DFT results

## W<sub>2</sub>SSe<sub>2</sub>Te [#8], nanosheet, 1L
LDA results
harmonic average of the effective mass of holes over crystal directions: 0.496 m₀

## Ga<sub>4</sub>Sc<sub>2</sub>AlInO<sub>12</sub> [#1]
PBE results
harmonic average of the effective mass of holes over crystal directions: 5.138 m₀

## MoSeTe [#186]
r²SCAN+rVV10 results
harmonic average of the effective mass of holes over crystal directions: 1.087 m₀

## delta-GaSe [#186], nanosheet, 1L
LDA results
harmonic average of the effective mass of holes over crystal directions: 3.144 m₀

## Hf<sub>6</sub>ZrSnO<sub>16</sub> [#38]
LAK results
harmonic average of the effective mass of holes over crystal directions: 1.528 m₀

## MoO<sub>3</sub>-II [#11]
r²SCAN results
harmonic average of the effective mass of holes over crystal directions: 1.718 m₀

## Cs2KScH6 [Fm-3m]
PBEsol results
harmonic average of the effective mass of holes over crystal directions: 1.118 m₀

## Sc<sub>5</sub>InY<sub>2</sub>N<sub>8</sub> [#6]
r²SCAN results
harmonic average of the effective mass of holes over crystal directions: 0.478 m₀
enthalpy of mixing ΔH<sub>mix</sub> from the P21/m end members Sc<sub>3</sub>YN<sub>4</sub> and In<sub>3</sub>YN<sub>4</sub>: 12.93 meV atom⁻¹

## Cs<sub>4</sub>Sn<sub>3</sub>PbCl<sub>12</sub> [#229]
PBE+D3(BJ) results
harmonic average of the effective mass of holes over crystal directions: 0.096 m₀

## K<sub>3</sub>SbSe<sub>4</sub> [#161]
PBE results
harmonic average of the effective mass of holes over crystal directions: 1.272 m₀

## In<sub>2</sub>Al<sub>3</sub>As<sub>4</sub>Sb [#8]
PBE results
harmonic average of the effective mass of holes over crystal directions: 0.105 m₀
shear modulus (VRH average): 31.59 GPa
VRH-averaged elastic modulus E: 79.55 GPa
maximum zone-centre vibrational frequency of the computational cell: 339.6 cm^-1
Poisson's ratio (Voigt–Reuss–Hill average): 0.259
estimated Vickers hardness (empirical correlation): 4.770 GPa

## Zn<sub>3</sub>CdHg<sub>2</sub>S<sub>6</sub> [#1]
PBE results
harmonic average of the effective mass of holes over crystal directions: 0.277 m₀
enthalpy of mixing ΔH<sub>mix</sub> from the Cm end members ZnHgS<sub>2</sub> and ZnCdS<sub>2</sub>: -0.188 meV atom⁻¹

## MgZnCd<sub>2</sub>O<sub>4</sub> [#38]
r²SCAN results
harmonic average of the effective mass of holes over crystal directions: 0.552 m₀
enthalpy of mixing ΔH<sub>mix</sub> from the Amm2 end members MgZn<sub>3</sub>O<sub>4</sub> and MgCd<sub>3</sub>O<sub>4</sub>: -0.384 meV atom⁻¹

## Ge<sub>4</sub>Se<sub>3</sub>S [#160]
GLLB-SC results
harmonic average of the effective mass of holes over crystal directions: 0.209 m₀

## YAl<sub>3</sub>Ga<sub>2</sub>N<sub>6</sub> [#25]
PBE results
remark: doubtful
harmonic average of the effective mass of holes over crystal directions: 0.630 m₀

## Sn<sub>2</sub>SiGeO<sub>8</sub> [#47]
r²SCAN results
harmonic average of the effective mass of holes over crystal directions: 1.771 m₀

## Cs<sub>3</sub>Sn<sub>2</sub>PbBr<sub>9</sub> [#164]
PBE results
harmonic average of the effective mass of holes over crystal directions: 0.105 m₀
maximum zone-centre vibrational frequency of the computational cell: 156.2 cm^-1
enthalpy of mixing ΔH<sub>mix</sub> from the Pm-3m end members CsPbBr<sub>3</sub> and CsSnBr<sub>3</sub>: 0.689 meV atom⁻¹

## PbS, nanosheet
WC results
harmonic average of the effective mass of holes over crystal directions: 0.177 m₀

## HfPtS2Se2 [Pm], sheet, 1 layer
LDA results
harmonic average of the effective mass of holes over crystal directions: 0.283 m₀

## InGaSe<sub>2</sub> [#186]
optB88-vdW results
harmonic average of the effective mass of holes over crystal directions: 0.117 m₀

## PbZnSe2 [R3m]
LDA results
harmonic average of the effective mass of holes over crystal directions: 0.331 m₀

## YScInAlN<sub>4</sub> [#6]
vdW-DF results
harmonic average of the effective mass of holes over crystal directions: 0.484 m₀

## alpha-GeSe [#62], nanosheet, 1L
LDA results
harmonic average of the effective mass of holes over crystal directions: 0.259 m₀

## HfGe2Si3N8 [Cm]
PBEsol results
remark: doubtful
harmonic average of the effective mass of holes over crystal directions: 0.671 m₀